A surface O atom (bonded to Hf, and to Si of the adsorbate; accepting an H bond from O; level with the adsorbate-free surface's top heavy atom) beside reacted SiMe2Cl2 (split into C2H6ClSi (on O) and Cl (on Hf)) on amorphous HfO2 with 6.7 OH per nm² (coverage 0.84 per nm²) was studied in r2SCAN on r2SCAN+rVV10 geometries (remark: one small patch, and a learned potential made the glass; other products may be lower), where its Bader charge of O (ground state) equals -1.49 e and its Bader charge of O (with the core hole, counting its charge) equals -0.87 e.